DFT results

According to PET-MAD-S 1.6 (machine-learned potential), SrMgPtGe2 (I-4m2) (+0.75% biaxial strain in the (001) plane) has a lowest ω_opt(Γ) (< 0 if imaginary) of 59.30 1/cm.
At the HSE12s level, ZrIrAgAl (F-43m) shows a lowest ω_opt(Γ) (< 0 if imaginary) of 65.08 1/cm.
At the PET-OMat-S (machine-learned potential) level, NbRuIrCo (Pmmm) (at 3 GPa) shows a lowest ω_opt(Γ) (< 0 if imaginary) of 137.2 1/cm.
At the PET-MAD-S 1.6 (machine-learned potential) level, Li3ScAs2 (P-3m1) shows a lowest ω_opt(Γ) (< 0 if imaginary) of 135.3 1/cm.